Calculated properties

Q: What does r²SCAN give for La5Cu2Ag (space group No. 140)?
A: The volume is 29 Å^3/atom.

Task: estimate the r²SCAN+rVV10 result for Ba5GeBr5 (space group No. 12).
Answer: volume 40 Å^3/atom

Q: What does r²SCAN give for YPdPtAl (space group No. 164)?
A: The bare plasma frequency ω_pl is 4.74 eV, the root-mean-square Fermi velocity is 5.59 ×10⁵ m/s, the product of resistivity and mean free path is 13.5 ×10⁻¹⁶ Ω m², the smallest principal plasma frequency is 3.59 eV, the ħω_p (max) is 5.21 eV and the resistivity scaling figure of merit ρλ for the best axis is 11.6 ×10⁻¹⁶ Ω m².

Task: estimate the r²SCAN result for ZrPd9Cu2 (space group No. 123).
Answer: reflectivity for light of wavelength 450 nm 57 %, reflectivity for light of wavelength 550 nm 59 %, reflectivity for light of wavelength 633 nm 59 % and reflectivity for light of wavelength 650 nm 61 %

Task: estimate the r²SCAN+U result for Li2CeMoF8 (space group No. 2).
Answer: electron density-of-states effective mass 38 m_0, effective conduction band density of states (300 K) 5.9e+21 per cm³, energy distance to the next-lowest conduction band with the same spin orientation 0.10 eV, m*_DOS,h 31 m_0, N_v at 300 K 4.4e+21 per cm³ and separation of the two highest valence bands in the VBM spin channel 1.38 eV

Q: What does r²SCAN give for La2RhCuGe2 (space group No. 187)?
A: The spectral width of the hyperbolic regime is 0.06 eV and the mean imaginary dielectric constant ε₂ due to interband transitions at wavelengths of 800 to 2500 nm is 34.

Task: estimate the r²SCAN result for NaCr2Se4 (space group No. 10).
Answer: formation energy -0.9 eV/atom

Q: What does r²SCAN give for AcCmN2 (space group No. 166)?
A: The electronic DOS at the Fermi energy is 0.045 per eV per atom.

Task: estimate the r²SCAN+rVV10 result for Rb2MnVS4 (space group No. 70).
Answer: magnitude of C_Q(Mn) 33.1 MHz, max. NQR freq. (Mn) 9.81 MHz, electric field gradient (EFG) V_zz at vanadium nuclei -7.78 ×10²¹ V/m², asymmetry parameter of the electric field gradient at V 0.30, magnitude of C_Q(V) 9.78 MHz and max. NQR freq. (V) 2.08 MHz

Task: estimate the HSE result for C4H9CuNO3 (space group No. 14).
Answer: largest absolute integrated magnetization in any Cu atomic sphere 0.72 μB

Q: What does r²SCAN give for CaBiO3 (space group Pnma)?
A: The Bi 6s orbital occupancy per atom is 1.4, the bismuth 6s band centre (filled states only, Fermi level at zero) is -8.83 eV, the Bi 6p orbital occupancy per atom is 1.3, the bismuth 6p band centre (filled states only, Fermi level at zero) is -3.86 eV, the O 2p orbital occupancy per atom is 5.1 and the oxygen 2p band centre (filled states only, Fermi level at zero) is -2.39 eV.

Task: estimate the r²SCAN result for YCu6Zn6 (space group No. 71).
Answer: average Bader volume per Y atom 15.0 Å3, average Bader volume per Cu atom 13.4 Å3 and average Bader volume per Zn atom 14.2 Å3